Relaxed structures from a DFT study of Si on Sb's site at the Ga core of the 30° Shockley partial in GaSb (F-43m)

They can include metastable forms and reference structures, such as a clean host or a free molecule. Learned potentials proposed many of the starting structures, and made any amorphous part.

The defect in the dipole's cell (Ga288Sb287Si, charge -1), relaxed in r2SCAN:
576
Lattice="23.1983 -21.2788 1.0439 21.9976 21.2788 -0.9209 0 0 17.3492" pbc="T T T"
Sb 13.518 10.191 -0.387
Ga 31.079 11.06 -0.314
Sb 18.607 6.642 -0.196
Sb 26.133 6.621 -0.165
Ga 21.119 7.514 -0.162
Ga 28.63 7.499 -0.225
Sb 21.088 10.169 -0.174
Sb 28.595 10.152 -0.228
Ga 23.595 11.047 -0.17
Ga 16.044 11.069 -0.245
Sb 16.068 13.731 -0.214
Ga 26.093 14.587 -0.163
Ga 18.675 3.988 -0.126
Ga 26.207 3.968 -0.108
Sb 23.593 13.704 -0.13
Ga 18.592 14.609 -0.14
Sb 26.119 17.243 -0.082
Sb 18.65 17.265 -0.052
Ga 21.173 18.154 -0.023
Ga 23.833 0.43 0.051
Ga 16.463 0.453 0.058
Sb 14.02 -0.48 0.15
Ga 14.037 -3.143 0.305
Ga 29.068 -3.096 0.262
Sb 31.705 -7.484 0.433
Sb 34.273 -3.832 0.436
Ga 11.611 -6.83 0.501
Ga 34.223 -6.519 0.535
Sb 11.628 -4.215 0.509
Sb 9.08 -7.586 0.641
Ga 6.607 -3.132 0.774
Sb 6.649 -0.453 0.936
Ga 36.792 -2.798 0.968
Ga 4.211 0.48 1.049
Sb 44.591 -0.459 1.183
Ga 42.106 0.426 1.241
Sb 4.564 3.122 1.307
Si 36.959 -0.388 1.443
Ga 7.119 3.992 1.376
Sb 7.179 6.655 1.479
Ga 37.322 4.057 1.617
Sb 37.353 6.693 1.659
Ga 9.716 7.51 1.691
Sb 12.36 3.049 1.832
Sb 34.853 3.169 1.811
Ga 32.369 7.554 1.795
Sb 32.344 10.195 1.825
Ga 12.258 11.116 1.752
Ga 14.867 3.982 1.949
Sb 14.812 6.642 1.863
Sb 29.892 6.629 1.933
Sb 17.311 10.184 1.936
Sb 10.367 -0.674 2.006
Ga 29.957 3.972 1.998
Sb 22.377 6.626 2.015
Ga 17.331 7.525 1.957
Ga 24.88 7.503 2.005
Sb 24.844 10.157 1.995
Ga 27.344 11.035 1.95
Ga 19.828 11.06 1.992
Sb 19.839 13.717 2.031
Sb 27.333 13.687 1.986
Sb 32.577 -0.42 2.126
Sb 19.944 3.094 2.067
Sb 27.469 3.085 2.062
Ga 22.448 3.972 2.077
Ga 22.35 14.598 2.05
Sb 22.399 17.254 2.139
Ga 24.905 18.151 2.115
Sb 25.137 -0.454 2.21
Ga 20.099 0.445 2.242
Ga 27.632 0.431 2.167
Sb 17.611 -0.448 2.289
Ga 12.735 0.44 2.263
Sb 20.259 -18.181 2.383
Ga 22.755 -17.272 2.35
Sb 22.83 -14.616 2.431
Ga 25.339 -13.727 2.442
Ga 22.83 -6.641 2.44
Sb 22.771 -3.987 2.37
Ga 17.754 -3.102 2.395
Ga 25.274 -3.106 2.373
Ga 17.845 -13.712 2.496
Sb 17.853 -11.062 2.522
Sb 25.367 -11.068 2.473
Ga 20.349 -10.178 2.474
Ga 27.882 -10.184 2.519
Sb 20.329 -7.524 2.456
Sb 27.879 -7.525 2.491
Ga 15.314 -6.663 2.537
Sb 15.273 -4.007 2.483
Sb 30.357 -3.974 2.473
Ga 32.866 -3.042 2.513
Ga 34.98 0.595 2.497
Ga 30.395 -6.632 2.572
Ga 10.337 -3.264 2.616
Sb 32.944 -11.088 2.684
Ga 12.851 -10.225 2.661
Sb 12.835 -7.582 2.694
Sb 35.482 -7.483 2.736
Ga 7.827 -6.716 2.828
Sb 7.842 -4.072 2.889
Ga 38.011 -6.615 2.981
Ga 8.11 0.454 2.995
Sb 38.058 -3.957 3.052
Ga 40.609 -3.115 3.176
Sb 3.046 -0.459 3.222
Ga 38.351 0.308 3.343
Ga 0.569 0.452 3.288
Sb 40.866 -0.463 3.397
Sb 8.431 3.071 3.53
Sb 38.532 3.026 3.707
Ga 36.114 7.553 3.846
Ga 10.997 3.89 3.923
Sb 10.995 6.581 3.893
Sb 13.517 10.19 3.95
Ga 33.646 4.139 3.961
Sb 33.598 6.753 3.969
Ga 13.515 7.511 4.005
Ga 31.097 11.048 4.02
Sb 31.218 3.086 4.149
Sb 18.599 6.635 4.143
Ga 28.64 7.512 4.107
Sb 28.601 10.164 4.108
Ga 16.04 11.077 4.091
Sb 16.056 13.743 4.121
Sb 16.152 3.094 4.162
Ga 18.668 3.978 4.216
Ga 26.21 3.967 4.226
Sb 26.145 6.623 4.169
Ga 21.113 7.512 4.176
Sb 21.088 10.168 4.162
Ga 23.596 11.05 4.168
Sb 23.604 13.708 4.205
Ga 18.583 14.604 4.205
Ga 26.108 14.594 4.174
Ga 31.31 0.406 4.298
Sb 23.717 3.087 4.255
Sb 18.638 17.259 4.3
Sb 26.156 17.254 4.251
Ga 21.155 18.153 4.323
Sb 28.83 -0.454 4.384
Sb 21.397 -0.449 4.396
Ga 16.294 0.449 4.428
Ga 23.884 0.436 4.371
Sb 23.994 -18.163 4.512
Ga 26.514 -17.262 4.528
Ga 21.51 -3.102 4.528
Sb 13.792 -0.475 4.545
Ga 18.999 -17.294 4.564
Sb 19.077 -14.631 4.642
Sb 26.592 -14.605 4.615
Ga 21.574 -13.733 4.607
Sb 21.596 -11.073 4.639
Ga 24.101 -10.186 4.637
Sb 24.088 -7.529 4.618
Ga 19.076 -6.645 4.626
Ga 26.599 -6.649 4.644
Sb 19.019 -3.992 4.561
Sb 26.547 -3.994 4.565
Ga 14.01 -3.125 4.646
Ga 29.056 -3.099 4.604
Ga 29.116 -13.722 4.681
Sb 29.156 -11.058 4.702
Ga 16.604 -10.185 4.701
Sb 16.583 -7.535 4.691
Sb 14.119 -11.091 4.796
Ga 31.682 -10.171 4.825
Sb 31.701 -7.495 4.767
Ga 11.548 -6.654 4.849
Sb 34.254 -3.869 4.758
Ga 34.222 -6.55 4.866
Sb 11.523 -3.983 4.863
Sb 9.074 -7.58 4.979
Ga 34.927 0.671 5.044
Ga 6.667 -3.144 5.106
Ga 36.832 -3.067 5.243
Sb 6.914 -0.477 5.213
Ga 4.412 0.452 5.34
Sb 37.214 -0.456 5.648
Sb 44.5 -0.457 5.555
Ga 42.015 0.443 5.628
Sb 4.591 3.11 5.634
Ga 7.133 3.982 5.695
Sb 7.19 6.647 5.803
Ga 37.35 4.028 5.885
Sb 34.884 3.153 6.045
Sb 37.365 6.672 5.984
Ga 9.722 7.506 6.022
Ga 12.256 11.109 6.091
Sb 12.321 3.029 6.189
Sb 14.799 6.625 6.206
Ga 32.364 7.558 6.171
Sb 32.344 10.198 6.181
Ga 14.847 3.958 6.294
Ga 29.948 3.977 6.295
Sb 29.886 6.633 6.271
Ga 17.321 7.515 6.295
Ga 24.882 7.502 6.337
Sb 17.307 10.176 6.27
Sb 24.843 10.155 6.331
Ga 27.342 11.03 6.29
Ga 19.827 11.051 6.328
Sb 27.327 13.681 6.331
Sb 32.786 -0.37 6.397
Sb 19.95 3.095 6.402
Sb 27.463 3.085 6.401
Ga 22.452 3.972 6.413
Sb 22.379 6.626 6.35
Sb 19.843 13.708 6.365
Ga 22.354 14.596 6.383
Ga 24.915 18.156 6.439
Ga 20.126 0.445 6.538
Ga 27.588 0.43 6.541
Sb 22.409 17.254 6.466
Sb 17.645 -0.453 6.559
Sb 25.105 -0.458 6.573
Sb 20.239 -18.17 6.722
Ga 22.745 -17.27 6.692
Sb 22.768 -3.989 6.712
Ga 17.757 -3.106 6.719
Ga 25.27 -3.109 6.713
Sb 22.823 -14.613 6.77
Ga 17.851 -13.717 6.823
Ga 25.332 -13.719 6.781
Sb 25.367 -11.06 6.81
Ga 20.349 -10.18 6.813
Sb 20.325 -7.526 6.8
Sb 27.888 -7.515 6.828
Ga 22.826 -6.644 6.781
Sb 15.276 -4.012 6.802
Sb 30.383 -3.954 6.804
Ga 32.899 -3.005 6.84
Ga 12.567 0.424 6.764
Sb 17.853 -11.065 6.86
Ga 27.885 -10.176 6.859
Ga 15.32 -6.667 6.862
Ga 30.408 -6.618 6.906
Sb 32.944 -11.093 7.021
Ga 12.851 -10.229 6.963
Sb 12.839 -7.588 6.959
Sb 35.473 -7.492 7.08
Ga 10.306 -3.26 7.142
Ga 7.821 -6.728 7.172
Ga 38.004 -6.64 7.338
Sb 7.817 -4.088 7.262
Sb 38.043 -3.98 7.444
Ga 40.587 -3.115 7.525
Sb 3.101 -0.452 7.483
Ga 7.935 0.479 7.503
Ga 0.622 0.453 7.566
Sb 10.289 -0.667 7.754
Sb 40.765 -0.453 7.801
Ga 38.272 0.469 7.925
Sb 8.391 3.092 7.888
Sb 38.504 3.131 8.073
Sb 10.984 6.586 8.236
Ga 36.115 7.548 8.172
Ga 10.975 3.9 8.273
Ga 33.658 3.983 8.268
Sb 33.632 6.645 8.294
Ga 13.509 7.51 8.344
Sb 13.516 10.187 8.288
Ga 28.63 7.498 8.448
Sb 28.595 10.151 8.447
Ga 16.043 11.062 8.43
Ga 31.08 11.057 8.358
Ga 31.424 0.468 8.535
Sb 16.171 3.091 8.497
Sb 31.185 3.112 8.473
Ga 18.674 3.989 8.549
Sb 18.605 6.643 8.479
Sb 26.133 6.62 8.509
Ga 21.118 7.515 8.513
Sb 21.087 10.169 8.502
Ga 23.594 11.047 8.506
Sb 16.068 13.724 8.462
Sb 23.592 13.704 8.546
Ga 18.593 14.6 8.537
Ga 26.092 14.587 8.513
Sb 23.712 3.083 8.595
Ga 26.208 3.967 8.564
Sb 26.118 17.244 8.594
Sb 18.655 17.256 8.628
Sb 21.343 -0.45 8.746
Sb 28.924 -0.448 8.682
Ga 23.835 0.43 8.722
Ga 16.462 0.453 8.733
Ga 21.176 18.153 8.655
Sb 24.004 -18.163 8.841
Sb 14.019 -0.481 8.825
Ga 19.01 -17.278 8.915
Ga 26.525 -17.265 8.853
Sb 26.597 -14.608 8.942
Ga 21.575 -13.728 8.948
Sb 19.003 -3.989 8.901
Sb 26.557 -3.985 8.9
Ga 21.498 -3.103 8.867
Ga 29.071 -3.097 8.934
Sb 19.075 -14.618 8.984
Ga 29.123 -13.734 9.011
Sb 21.6 -11.07 8.977
Sb 29.157 -11.066 9.037
Ga 16.593 -10.192 9.038
Ga 24.106 -10.182 8.976
Sb 16.566 -7.538 9.031
Sb 24.096 -7.525 8.954
Ga 19.06 -6.645 8.966
Ga 26.607 -6.642 8.98
Ga 14.037 -3.144 8.98
Sb 14.098 -11.078 9.13
Sb 31.693 -7.499 9.107
Sb 34.229 -3.872 9.104
Ga 31.68 -10.176 9.161
Ga 11.611 -6.831 9.177
Ga 34.213 -6.556 9.21
Sb 11.628 -4.216 9.185
Sb 9.081 -7.588 9.315
Ga 6.606 -3.132 9.45
Ga 36.777 -3.037 9.613
Sb 6.645 -0.453 9.613
Ga 4.206 0.479 9.727
Sb 44.591 -0.459 9.863
Ga 42.113 0.441 9.929
Sb 4.562 3.121 9.983
Sb 36.943 -0.394 10.086
Ga 7.117 3.99 10.051
Sb 7.177 6.652 10.154
Ga 37.319 4.041 10.291
Sb 37.355 6.682 10.33
Ga 9.714 7.506 10.367
Ga 12.256 11.107 10.429
Sb 12.36 3.048 10.507
Sb 34.833 3.207 10.487
Sb 14.811 6.642 10.539
Ga 32.369 7.55 10.463
Sb 32.345 10.192 10.497
Ga 14.867 3.982 10.624
Sb 29.892 6.628 10.606
Ga 17.33 7.526 10.634
Sb 17.309 10.185 10.616
Ga 27.344 11.034 10.624
Sb 10.367 -0.674 10.681
Sb 19.944 3.094 10.741
Sb 27.469 3.084 10.735
Ga 29.957 3.971 10.67
Sb 22.377 6.625 10.69
Ga 24.88 7.502 10.679
Sb 24.845 10.156 10.669
Ga 19.828 11.059 10.668
Sb 19.838 13.716 10.711
Sb 27.333 13.686 10.66
Ga 22.349 14.598 10.727
Sb 32.525 -0.439 10.799
Ga 27.632 0.43 10.836
Ga 22.448 3.971 10.751
Sb 22.397 17.255 10.819
Ga 24.903 18.151 10.792
Sb 25.137 -0.455 10.882
Ga 12.735 0.44 10.937
Ga 20.099 0.444 10.915
Ga 22.758 -17.271 11.026
Sb 22.771 -3.987 11.044
Ga 25.275 -3.107 11.047
Sb 17.611 -0.448 10.963
Sb 20.256 -18.171 11.059
Sb 22.829 -14.614 11.106
Ga 25.339 -13.727 11.116
Sb 25.367 -11.068 11.147
Ga 20.349 -10.18 11.148
Sb 20.328 -7.526 11.131
Ga 22.829 -6.642 11.114
Sb 30.355 -3.977 11.149
Ga 17.754 -3.103 11.069
Ga 17.847 -13.717 11.169
Sb 17.852 -11.065 11.195
Ga 27.882 -10.186 11.194
Sb 27.877 -7.526 11.167
Ga 15.314 -6.665 11.21
Ga 30.394 -6.636 11.25
Sb 15.273 -4.009 11.157
Ga 32.868 -3.055 11.206
Ga 12.854 -10.232 11.334
Ga 10.337 -3.264 11.291
Ga 34.818 0.697 11.339
Sb 32.941 -11.093 11.36
Sb 12.836 -7.587 11.368
Sb 35.477 -7.494 11.417
Ga 7.827 -6.718 11.501
Sb 7.842 -4.074 11.563
Ga 38.011 -6.644 11.666
Ga 8.11 0.453 11.67
Sb 38.058 -3.986 11.764
Ga 40.608 -3.127 11.853
Sb 3.04 -0.458 11.902
Ga 0.561 0.452 11.974
Sb 40.883 -0.473 12.087
Ga 38.412 0.382 12.208
Sb 8.431 3.07 12.205
Sb 38.534 3.078 12.41
Ga 36.117 7.545 12.522
Ga 10.997 3.889 12.598
Ga 33.632 4.161 12.65
Sb 10.995 6.58 12.569
Sb 33.593 6.769 12.648
Sb 13.517 10.19 12.628
Ga 13.515 7.511 12.681
Ga 31.098 11.046 12.693
Sb 16.152 3.094 12.836
Sb 31.212 3.086 12.826
Sb 18.599 6.634 12.818
Sb 26.145 6.622 12.843
Ga 28.641 7.511 12.782
Sb 21.088 10.168 12.837
Sb 28.601 10.163 12.782
Ga 23.596 11.049 12.842
Ga 16.038 11.079 12.773
Sb 16.052 13.746 12.815
Ga 26.108 14.593 12.848
Sb 23.718 3.086 12.929
Ga 18.668 3.978 12.89
Ga 26.212 3.966 12.901
Ga 21.113 7.511 12.851
Sb 23.604 13.707 12.88
Ga 18.58 14.607 12.883
Sb 26.156 17.253 12.926
Ga 23.884 0.435 13.045
Ga 31.284 0.404 12.981
Sb 18.629 17.263 12.988
Ga 21.148 18.154 13.002
Sb 28.811 -0.456 13.063
Sb 21.396 -0.449 13.07
Ga 16.294 0.448 13.102
Sb 23.991 -18.163 13.19
Ga 26.513 -17.263 13.204
Sb 19.019 -3.992 13.236
Sb 26.546 -3.995 13.24
Ga 21.51 -3.103 13.203
Sb 13.793 -0.475 13.219
Ga 19.016 -17.281 13.251
Sb 19.08 -14.621 13.321
Sb 26.591 -14.605 13.29
Ga 21.578 -13.729 13.284
Sb 21.597 -11.07 13.314
Ga 24.102 -10.185 13.313
Sb 24.088 -7.528 13.293
Ga 19.075 -6.646 13.301
Ga 26.599 -6.65 13.32
Ga 14.01 -3.125 13.32
Ga 29.055 -3.101 13.283
Ga 29.115 -13.723 13.356
Sb 29.156 -11.058 13.377
Ga 16.605 -10.187 13.376
Sb 16.583 -7.536 13.365
Sb 31.699 -7.496 13.444
Sb 34.249 -3.87 13.447
Sb 14.121 -11.097 13.47
Ga 31.681 -10.172 13.501
Ga 11.549 -6.656 13.521
Ga 34.22 -6.553 13.546
Sb 11.524 -3.984 13.536
Sb 9.075 -7.582 13.652
Ga 6.668 -3.145 13.78
Ga 36.819 -3.061 13.945
Sb 6.915 -0.477 13.887
Ga 34.916 0.685 13.851
Ga 4.414 0.452 14.014
Sb 44.485 -0.456 14.243
Ga 41.994 0.442 14.342
Sb 4.592 3.111 14.308
Sb 37.196 -0.455 14.421
Ga 7.134 3.984 14.369
Sb 7.191 6.649 14.479
Ga 37.349 4.039 14.608
Sb 34.873 3.19 14.741
Sb 37.365 6.681 14.67
Ga 9.722 7.509 14.697
Ga 12.256 11.116 14.767
Sb 12.321 3.03 14.864
Sb 14.799 6.625 14.881
Sb 29.885 6.633 14.947
Ga 32.36 7.565 14.854
Sb 17.308 10.176 14.947
Sb 32.342 10.203 14.858
Ga 14.847 3.958 14.969
Ga 29.947 3.977 14.977
Sb 22.38 6.625 15.024
Ga 17.321 7.515 14.97
Ga 24.883 7.501 15.011
Sb 24.844 10.154 15.005
Ga 27.343 11.029 14.964
Ga 19.827 11.052 15.003
Sb 19.843 13.71 15.041
Sb 27.327 13.68 15.005
Sb 32.75 -0.379 15.083
Sb 19.95 3.094 15.076
Sb 27.462 3.085 15.078
Ga 22.452 3.972 15.087
Ga 22.354 14.596 15.056
Sb 22.408 17.253 15.141
Ga 24.915 18.156 15.113
Sb 17.645 -0.453 15.233
Ga 20.126 0.444 15.212
Ga 27.581 0.431 15.225
Sb 25.1 -0.458 15.25
Sb 20.237 -18.17 15.41
Ga 22.744 -17.27 15.371
Sb 22.822 -14.612 15.447
Sb 22.766 -3.989 15.387
Ga 17.757 -3.106 15.393
Ga 25.269 -3.109 15.388
Ga 12.568 0.424 15.438
Ga 17.853 -13.713 15.505
Ga 25.332 -13.718 15.457
Sb 17.853 -11.062 15.537
Sb 25.368 -11.06 15.485
Ga 20.349 -10.179 15.489
Ga 27.885 -10.175 15.534
Sb 20.325 -7.525 15.475
Sb 27.889 -7.514 15.504
Ga 15.32 -6.666 15.536
Ga 22.826 -6.644 15.456
Sb 15.276 -4.012 15.476
Sb 30.383 -3.951 15.482
Ga 32.904 -3.012 15.543
Ga 12.852 -10.229 15.635
Sb 12.839 -7.587 15.632
Ga 30.409 -6.615 15.584
Sb 32.945 -11.09 15.696
Sb 35.474 -7.484 15.76
Ga 7.821 -6.729 15.845
Ga 10.307 -3.26 15.815
Sb 7.818 -4.088 15.936
Ga 37.997 -6.606 16.026
Sb 38.015 -3.943 16.168
Ga 40.564 -3.094 16.204
Sb 3.104 -0.452 16.156
Ga 0.625 0.453 16.241
Ga 7.937 0.48 16.175
Sb 10.29 -0.667 16.428
Sb 40.688 -0.431 16.495
Sb 8.392 3.093 16.562
Ga 38.142 0.422 16.819
Sb 38.498 3.101 16.773
Ga 10.976 3.902 16.948
Sb 10.985 6.588 16.91
Ga 36.112 7.56 16.856
Ga 33.659 3.993 16.977
Sb 33.63 6.654 16.976
Ga 13.509 7.513 17.018
Ga 31.421 0.467 17.24
Sb 16.171 3.091 17.172
Sb 31.186 3.112 17.153
Sb 23.712 3.083 17.27
Sb 21.342 -0.45 17.421
Sb 28.921 -0.446 17.363
Sb 24.007 -18.163 17.517
Ga 26.526 -17.263 17.527
Ga 21.497 -3.102 17.542
Ga 18.995 -17.285 17.601
Sb 26.599 -14.605 17.617
Ga 21.571 -13.73 17.625
Sb 24.095 -7.525 17.629
Ga 19.061 -6.643 17.641
Sb 19.003 -3.988 17.576
Sb 26.555 -3.985 17.575
Sb 19.072 -14.622 17.663
Ga 29.125 -13.729 17.685
Sb 21.6 -11.071 17.652
Sb 29.161 -11.06 17.712
Ga 16.593 -10.188 17.714
Ga 24.105 -10.183 17.651
Sb 16.566 -7.535 17.706
Ga 26.606 -6.642 17.655
Sb 14.096 -11.069 17.806
Ga 31.685 -10.163 17.836
